DFT results

Task: estimate the r²SCAN result for a freestanding 0.77-nm-diameter nanowire oriented along the [001] direction of MoSi<sub>2</sub> (space group I4/mmm) (27 atoms per repeat, as Mo9Si18) (remark: this method missed its lab check on elements' work functions).
Answer: work function 4.45 eV

Task: estimate the r2SCAN+rVV10 result for pseudomorphic W on bare WC(0001), ending in W (2 monolayers).
Answer: work function 4.70 eV, shortest distance from the first layer to substrate W 2.73 Å, Bader charge per atom of the first layer 0.01 e, magnitude of the top layer's Hirshfeld spin moment per atom 0.00 μB and top layer's d-band centre relative to the Fermi level 0.04 eV

Task: estimate the r2SCAN+rVV10 result for a vanadium film strained to the in-plane lattice constant of fcc Co(100) (1 monolayer) (remark: the program warned about an electronic state).
Answer: work function 5.27 eV, shortest distance from the first layer to substrate Co 2.58 Å, Bader charge per atom of the first layer 0.33 e, magnitude of the top layer's Hirshfeld spin moment per atom 0.10 μB and top layer's d-band centre relative to the Fermi level 0.54 eV

Q: What does r2SCAN+rVV10 give for a full inhibitor layer of ethanol (bound by EtOH → C2H5O* + ½ H2) on bare Ru(0001) (1.57 nm² cell, 5.7 molecules per nm²)?
A: The work function is 3.27 eV.